| compound | symmetry | theory | result |
|---|---|---|---|
| C15 Mn$_{2}$Zr | - | PBEsol | elastic constant C44 46.31 GPa; largest spin moment on one atom 0.776 μB; Poisson's ratio (Hill average) 0.388; longitudinal speed of sound in a polycrystal 5.738 km/s; transverse speed of sound in a polycrystal 2.455 km/s; elastic Debye temperature 344.1 K |
| CoPtNiAl | Pmmm | r2SCAN | density of states within about 0.2 eV of the Fermi level 0.472 states/eV per atom; mean Fermi velocity 3.718 10⁵ m/s; spin polarisation near the Fermi level -52.33 %; largest spin moment on one atom 1.817 μB |
| N$_{8}$PbSi$_{5}$ | R$\bar{3}$m | PBEsol | lattice constant a 5.652 Å; lattice constant c 14.27 Å; density 5.800 g/cm³; mean distance to the nearest neighbour 1.856 Å; shortest distance from Pb to its first shell of neighbours 2.136 Å; longest distance from Pb to its first shell of neighbours 2.136 Å |
| BInN$_{2}$ | P3m1 | vdW-DF | volume 11.3 Å³/atom |